compound & space group & method & remark & result \\
\hline
PtTiSi & F$\bar{4}$3m & r2SCAN & signs depend on the cell's orientation & r$_{41}$ -0.91 pm/V \\
MgZnTe2 & Cm & r²SCAN and r²SCAN+rVV10 & signs depend on the cell's orientation & r$_{23}$ -0.55 pm/V; r$_{42}$ -0.46 pm/V; r$_{53}$ 0.14 pm/V; r$_{31}$ 0.14 pm/V \\
selenium disulphide & P1 & r²SCAN and r²SCAN+rVV10 & signs depend on the cell's orientation & r$_{11}$ 0.97 pm/V; r$_{12}$ 0.96 pm/V; r$_{61}$ 0.93 pm/V; r$_{32}$ -0.77 pm/V; r$_{43}$ -0.63 pm/V; r$_{53}$ -0.63 pm/V \\
Y$_{6}$Ca$_{2}$BaO$_{12}$ & P$\bar{6}$ & r2SCAN & signs depend on the cell's orientation & r$_{11}$ -0.14 pm/V; r$_{22}$ 0.02 pm/V \\
CdSr$_{2}$As$_{2}$ & Cmc2$_{1}$ & r²SCAN and r²SCAN+rVV10 & signs depend on the cell's orientation & r$_{33}$ 1.01 pm/V; r$_{13}$ 0.37 pm/V; r$_{42}$ -0.26 pm/V; r$_{23}$ 0.25 pm/V; r$_{51}$ -0.15 pm/V \\
Al$_{2}$ZnTeSe$_{3}$ & P1 & r²SCAN and r²SCAN+rVV10 & signs depend on the cell's orientation & r$_{31}$ -0.37 pm/V; r$_{51}$ 0.36 pm/V; r$_{42}$ -0.35 pm/V; r$_{33}$ -0.28 pm/V; r$_{22}$ -0.12 pm/V; r$_{62}$ -0.09 pm/V \\
MgKBO$_{3}$ & P2$_{1}$3 & r2SCAN & signs depend on the cell's orientation & r$_{41}$ -0.09 pm/V \\
ZnBaB$_{2}$O$_{5}$ & C2 & r2SCAN & signs depend on the cell's orientation & r$_{52}$ 2.01 pm/V; r$_{41}$ 1.95 pm/V; r$_{63}$ 1.50 pm/V; r$_{12}$ -1.10 pm/V; r$_{22}$ 1.10 pm/V; r$_{61}$ -0.96 pm/V \\
InPSeS$_{3}$ & P1 & r²SCAN and r²SCAN+rVV10 & signs depend on the cell's orientation & r$_{61}$ 0.48 pm/V; r$_{33}$ 0.43 pm/V; r$_{21}$ -0.42 pm/V; r$_{31}$ 0.32 pm/V; r$_{62}$ -0.21 pm/V; r$_{12}$ 0.11 pm/V \\
ZnAl2Se2S2 & C2 & r2SCAN & signs depend on the cell's orientation & r$_{43}$ 1.87 pm/V; r$_{32}$ 1.68 pm/V; r$_{61}$ -1.66 pm/V; r$_{12}$ -1.63 pm/V; r$_{22}$ -0.25 pm/V; r$_{41}$ -0.21 pm/V \\
ordered WTe$_{0.5}$Se$_{1.5}$ & P3m1 & r²SCAN and r²SCAN+rVV10 & signs depend on the cell's orientation & r$_{33}$ -2.44 pm/V; r$_{51}$ -0.23 pm/V; r$_{22}$ 0.22 pm/V; r$_{13}$ -0.14 pm/V \\
CuBS$_{2}$ & P2$_{1}$ & r2SCAN & signs depend on the cell's orientation & r$_{61}$ -4.18 pm/V; r$_{12}$ -4.01 pm/V; r$_{22}$ 3.46 pm/V; r$_{43}$ -2.78 pm/V; r$_{63}$ 1.99 pm/V; r$_{32}$ -1.85 pm/V \\
LiSrB3S6 & Cc & r2SCAN & signs depend on the cell's orientation & r$_{62}$ -1.32 pm/V; r$_{51}$ -1.02 pm/V; r$_{21}$ -1.01 pm/V; r$_{11}$ 0.85 pm/V; r$_{31}$ -0.74 pm/V; r$_{42}$ 0.63 pm/V \\
lanthanum(III) formate & R3m & r2SCAN & signs depend on the cell's orientation & r$_{22}$ -3.05 pm/V; r$_{51}$ -1.87 pm/V; r$_{33}$ 1.39 pm/V; r$_{13}$ -0.56 pm/V \\
LiSiON & Pca2$_{1}$ & r2SCAN & signs depend on the cell's orientation & r$_{33}$ -1.46 pm/V; r$_{51}$ 0.20 pm/V; r$_{42}$ 0.20 pm/V; r$_{13}$ -0.19 pm/V; r$_{23}$ 0.17 pm/V \\
GaAl2(PO4)3 & C2 & r2SCAN & signs depend on the cell's orientation & r$_{12}$ -0.55 pm/V; r$_{41}$ -0.50 pm/V; r$_{61}$ -0.44 pm/V; r$_{63}$ -0.40 pm/V; r$_{52}$ -0.35 pm/V; r$_{22}$ 0.29 pm/V \\
W$_{3}$Ca$_{2}$O$_{8}$ & Cm & r²SCAN and r²SCAN+U & signs depend on the cell's orientation & r$_{53}$ 2.96 pm/V; r$_{31}$ 2.55 pm/V; r$_{33}$ 2.07 pm/V; r$_{51}$ -1.98 pm/V; r$_{42}$ -1.45 pm/V; r$_{11}$ 1.41 pm/V \\
SnP$_{2}$Se$_{6}$ & R3 & r²SCAN and r²SCAN+rVV10 & signs depend on the cell's orientation & r$_{33}$ 4.70 pm/V; r$_{22}$ -2.15 pm/V; r$_{11}$ -0.24 pm/V; r$_{51}$ 0.13 pm/V; r$_{41}$ 0.11 pm/V; r$_{13}$ 0.09 pm/V \\
TlCdN$_{3}$O$_{6}$ & R3 & r2SCAN & signs depend on the cell's orientation & r$_{33}$ 3.44 pm/V; r$_{11}$ 3.16 pm/V; r$_{13}$ 2.15 pm/V; r$_{51}$ 1.88 pm/V; r$_{41}$ 1.57 pm/V; r$_{22}$ -0.87 pm/V \\
cadmium hydroxide chloride & P6$_{3}$mc & r²SCAN and r²SCAN+rVV10 & signs depend on the cell's orientation & r$_{33}$ -5.78 pm/V; r$_{51}$ 0.82 pm/V; r$_{13}$ 0.05 pm/V \\
SbB$_{3}$O$_{6}$ & C2 & r2SCAN & signs depend on the cell's orientation & r$_{32}$ -1.33 pm/V; r$_{52}$ 0.65 pm/V \\
ZnNa$_{2}$Si$_{3}$O$_{8}$ & P2$_{1}$ & r2SCAN & signs depend on the cell's orientation & r$_{63}$ 0.10 pm/V; r$_{43}$ -0.06 pm/V \\
rubidium tetraperoxotantalate & I$\bar{4}$2m & r2SCAN & signs depend on the cell's orientation & r$_{63}$ 1.71 pm/V; r$_{41}$ 0.25 pm/V \\
ordered K$_{0.5}$Li$_{0.5}$NH$_{2}$SO$_{3}$ & P2$_{1}$ & r2SCAN & signs depend on the cell's orientation & r$_{22}$ -0.99 pm/V; r$_{12}$ 0.61 pm/V; r$_{52}$ 0.47 pm/V; r$_{43}$ -0.40 pm/V; r$_{63}$ 0.37 pm/V; r$_{61}$ 0.36 pm/V \\
Mo$_{2}$WSe$_{4}$S$_{2}$ & P3m1 & r²SCAN and r²SCAN+rVV10 & signs depend on the cell's orientation & r$_{33}$ -0.77 pm/V; r$_{22}$ 0.25 pm/V; r$_{51}$ 0.15 pm/V; r$_{13}$ 0.04 pm/V \\
HgZn2S3 & Fdd2 & r2SCAN & signs depend on the cell's orientation & r$_{13}$ 5.88 pm/V; r$_{23}$ -5.60 pm/V; r$_{51}$ 4.64 pm/V; r$_{42}$ -4.51 pm/V; r$_{33}$ -0.13 pm/V \\
Ga$_{2}$GeSe & I$\bar{4}$2d & r2SCAN & signs depend on the cell's orientation & r$_{63}$ 4.51 pm/V; r$_{41}$ 3.99 pm/V \\
ordered CdGe$_{0.5}$Si$_{0.5}$P$_{2}$ & I$\bar{4}$ & r2SCAN & signs depend on the cell's orientation & r$_{41}$ -3.78 pm/V; r$_{63}$ -3.77 pm/V; r$_{51}$ 0.46 pm/V; r$_{13}$ 0.41 pm/V \\
SnCu$_{2}$BaSeS$_{3}$ & P1 & r²SCAN and r²SCAN+rVV10 & signs depend on the cell's orientation & r$_{31}$ -0.69 pm/V; r$_{61}$ 0.62 pm/V; r$_{23}$ 0.40 pm/V; r$_{53}$ 0.40 pm/V; r$_{12}$ 0.33 pm/V; r$_{42}$ 0.24 pm/V \\
Ba2Se3S & P1 & r²SCAN and r²SCAN+rVV10 & signs depend on the cell's orientation & r$_{51}$ 0.40 pm/V; r$_{61}$ 0.39 pm/V; r$_{23}$ 0.36 pm/V; r$_{53}$ -0.33 pm/V; r$_{21}$ -0.32 pm/V; r$_{42}$ -0.28 pm/V \\
AsS$_{2}$ & P2$_{1}$ & r²SCAN and r²SCAN+rVV10 & signs depend on the cell's orientation & r$_{52}$ -0.07 pm/V; r$_{63}$ -0.05 pm/V \\
SnAg$_{2}$SrS$_{4}$ & I222 & r2SCAN & signs depend on the cell's orientation & r$_{52}$ -3.30 pm/V; r$_{41}$ -3.19 pm/V; r$_{63}$ -2.27 pm/V \\